Within DFT-r2SCAN, Al14P16Zn in I-42m is found to have a crystal density of 2.49 g/cm³, an E_hull (compound itself excluded from the hull) of 159 meV/atom and a cohesive energy of the solid of 3.97 eV atom⁻¹.
In4Hf3O12 in R3 was studied in DFT-r2SCAN, where its crystal density equals 8.51 g/cm³, its E_hull (compound itself excluded from the hull) equals 44 meV/atom and its cohesive energy of the solid equals 6.03 eV atom⁻¹.
Within DFT-r2SCAN, Au2P2Th in C2/m is found to have a crystal density of 11.03 g/cm³, a cohesive energy of the solid of 4.66 eV atom⁻¹ and an electronic DOS g(E_F) of 0.029 per eV per atom.
Within DFT-r2SCAN, FeMoSr in P4/nmm is found to have a crystal density of 4.75 g/cm³, an E_hull (compound itself excluded from the hull) of 93 meV/atom, a cohesive energy of the solid of 3.94 eV atom⁻¹ and an electronic DOS g(E_F) of 0.62 per eV per atom.
BeSiP2 in I-42d was studied in DFT-r2SCAN, where its crystal density equals 2.46 g/cm³, its E_hull (compound itself excluded from the hull) equals -153 meV/atom and its cohesive energy of the solid equals 4.26 eV atom⁻¹.
Within r2SCAN+U, HfNi2O5 in P21/c is found to have a crystal density of 7.36 g/cm³, an E_hull (compound itself excluded from the hull) of 181 meV/atom and an electronic DOS g(E_F) of 0.12 per eV per atom.
Within r2SCAN+U+rVV10, Co3O5Te in P-1 is found to have a crystal density of 5.71 g/cm³ and an E_hull (compound itself excluded from the hull) of 89 meV/atom.
Within DFT-r2SCAN, GeO6Ti2 in Ibam is found to have a crystal density of 2.83 g/cm³, an E_hull (compound itself excluded from the hull) of 119 meV/atom and a cohesive energy of the solid of 6.07 eV atom⁻¹.
Within DFT-r2SCAN, N4Ta2Zn in P-3m1 is found to have a crystal density of 8.64 g/cm³, an E_hull (compound itself excluded from the hull) of 232 meV/atom and a cohesive energy of the solid of 6.01 eV atom⁻¹.
Within DFT-r2SCAN, AlGeMn2 in P4/mmm is found to have a crystal density of 6.30 g/cm³, an E_hull (compound itself excluded from the hull) of 41 meV/atom, a cohesive energy of the solid of 3.68 eV atom⁻¹ and an electronic DOS g(E_F) of 0.55 per eV per atom.
GaGeMn4O12W2 in P-1 was studied in r2SCAN+U, where its crystal density equals 7.30 g/cm³ and its E_hull (compound itself excluded from the hull) equals 105 meV/atom.
Within DFT-r2SCAN, YVSi in Pnma is found to have a crystal density of 4.73 g/cm³, an E_hull (compound itself excluded from the hull) of 54 meV/atom and a cohesive energy of the solid of 5.11 eV atom⁻¹.
Within DFT-r2SCAN, BFe2P in P21 (no spin) is found to have a crystal density of 6.91 g/cm³ and a cohesive energy of the solid of 4.75 eV atom⁻¹.
Within DFT-r2SCAN, FeNb2 in P4/mmm is found to have a crystal density of 8.42 g/cm³, an E_hull (compound itself excluded from the hull) of 88 meV/atom, a cohesive energy of the solid of 5.78 eV atom⁻¹ and an electronic DOS g(E_F) of 0.69 per eV per atom.
Within r2SCAN+U, Fe2Ge8Mg11Mn8O40V in R-3m is found to have a crystal density of 4.70 g/cm³ and an E_hull (compound itself excluded from the hull) of 14 meV/atom.
SbV in Cmcm was studied in r2SCAN+rVV10, where its crystal density equals 6.91 g/cm³, its cohesive energy of the solid equals 4.14 eV atom⁻¹ and its electronic DOS g(E_F) equals 0.19 per eV per atom.
Within DFT-r2SCAN, W2B in I4/mcm is found to have a crystal density of 17.09 g/cm³, a cohesive energy of the solid of 7.64 eV atom⁻¹ and an electronic DOS g(E_F) of 0.539 per eV per atom. In experiments on it, the density is 17.09 g/cm³.
Within r2SCAN+rVV10, BiFSb in C2/m is found to have a crystal density of 7.81 g/cm³, an E_hull (compound itself excluded from the hull) of 41 meV/atom, a cohesive energy of the solid of 3.23 eV atom⁻¹ and an electronic DOS g(E_F) of 0.09 per eV per atom.
Within DFT-r2SCAN, Ba2Mg3O5 in Pmmn is found to have a crystal density of 4.98 g/cm³ and a cohesive energy of the solid of 5.18 eV atom⁻¹.
B12LiMnSi2 in Pnma was studied in DFT-r2SCAN, where its crystal density equals 2.91 g/cm³, its E_hull (compound itself excluded from the hull) equals 104 meV/atom, its cohesive energy of the solid equals 5.62 eV atom⁻¹ and its electronic DOS g(E_F) equals 0.09 per eV per atom.
Within DFT-r2SCAN, Al5Au2Mg3 in C2 is found to have a crystal density of 5.45 g/cm³, an E_hull (compound itself excluded from the hull) of 23 meV/atom, a cohesive energy of the solid of 3.30 eV atom⁻¹ and an electronic DOS g(E_F) of 0.23 per eV per atom.
Hg2O3Zn in Pc was studied in r2SCAN+rVV10, where its crystal density equals 9.81 g/cm³, its E_hull (compound itself excluded from the hull) equals 25 meV/atom and its cohesive energy of the solid equals 2.78 eV atom⁻¹.
Within r2SCAN+rVV10, Bi2C in P2 is found to have a crystal density of 9.10 g/cm³, an E_hull (compound itself excluded from the hull) of 22 meV/atom, a cohesive energy of the solid of 4.25 eV atom⁻¹ and an electronic DOS g(E_F) of 0.08 per eV per atom.
Within r2SCAN+rVV10, BiGa5P4 in P1 is found to have a crystal density of 5.29 g/cm³, an E_hull (compound itself excluded from the hull) of 36 meV/atom, a cohesive energy of the solid of 3.56 eV atom⁻¹ and an electronic DOS g(E_F) of 0.08 per eV per atom.
Fe16Hf3InTi4 in P-43m was studied in DFT-r2SCAN, where its crystal density equals 8.65 g/cm³, its E_hull (compound itself excluded from the hull) equals -1 meV/atom, its cohesive energy of the solid equals 5.00 eV atom⁻¹ and its electronic DOS g(E_F) equals 0.52 per eV per atom.
Within DFT-r2SCAN, CrGeTm in Imma is found to have a crystal density of 8.54 g/cm³, an E_hull (compound itself excluded from the hull) of 54 meV/atom and an electronic DOS g(E_F) of 0.39 per eV per atom.
AuCuO5V in Cmme was studied in r2SCAN+U, where its crystal density equals 5.80 g/cm³.
Ge2MgSe5 in Cmcm was studied in r2SCAN+rVV10, where its crystal density equals 4.38 g/cm³ and its cohesive energy of the solid equals 3.49 eV atom⁻¹.
Cr6Ge6HfTi5 in P-62m was studied in DFT-r2SCAN, where its crystal density equals 7.04 g/cm³, its E_hull (compound itself excluded from the hull) equals 22 meV/atom, its cohesive energy of the solid equals 4.55 eV atom⁻¹ and its electronic DOS g(E_F) equals 0.44 per eV per atom.
Within DFT-r2SCAN, N5Sc2TaZr in P1 (no spin) is found to have a crystal density of 6.38 g/cm³ and a cohesive energy of the solid of 6.83 eV atom⁻¹.
Within DFT-r2SCAN, HfNa3O5Tb in P-1 is found to have a crystal density of 6.22 g/cm³ and an E_hull (compound itself excluded from the hull) of 21 meV/atom.
Within DFT-PBEsol, BeCo2Ti in Fm-3m is found to have a crystal density of 6.90 g/cm³, an E_hull (compound itself excluded from the hull) of -66 meV/atom and an electronic DOS g(E_F) of 0.13 per eV per atom.